| Crystal | Symmetry | System | Method | Remark | Result |
|---|---|---|---|---|---|
| Pca2_1 ZrO2 (001) slab in vacuum (6 cation layers) | - | P ∥ c, 1×2 lateral cell, 2 OH⁻ on the positive end and 2 H⁺ on the negative end, 1 Zr replaced by Nb and 1 O replaced by N per 53 Å² cell, dopants in cation layer 1 counted from the negative face | PBEsol on r2SCAN+rVV10 geometries | not checked against measurements | ΔE_sol for host + monoclinic NbON → Nb-doped host + monoclinic ZrO2 -0.587 eV per Nb |
| 4H-SiC | P63mc, #186 | hydrogen–gallium complex (H_i–Ga_Si), 4H polytype, charge 0, on the Si site with 4 C at 1.89 to 1.90 Å, atom: Ga with 1 H at 1.70 Å and 4 C at 1.92 to 2.45 Å, part of the defect | r2SCAN | - | net Bader charge on Ga in the ground state 1.23 e |
| HfZrO4 | Pc, #7 | hydrogen–lanthanum complex (H_i–La_Hf), polar orthorhombic phase, Hf and Zr in alternate (001) planes, charge -2, atom: O with 2 Zr at 2.07 to 2.29 Å, 1 Hf at 2.14 Å, 1 La at 2.31 Å and 2 O at 2.38 to 2.39 Å, 2.2 Å from the defect | HSE06 ΔSCF on r2SCAN geometries | such values missed their lab check | O 1s BE shift referenced to the same crystallographic site in the pristine host -0.36 eV; O 1s core-level shift with respect to the site-averaged pristine bulk value -0.60 eV |
| substitutional Al_Hf defect at the (010) 180° domain wall of Pca2_1 HfO2 | - | tetragonal pattern maintained, polar layers aligned, -2% biaxial strain orthogonal to the polar axis, defect charge q = -1, located at (0, 0, 0) of the non-polar parent cell, one defect per 52 Å² of wall, oxygen staying within its cation tetrahedron as the wall moves | HSE06 on r2SCAN+rVV10 geometries | not checked against measurements | barrier to domain-wall motion in the defect-free reference, same wall area 0.136 eV |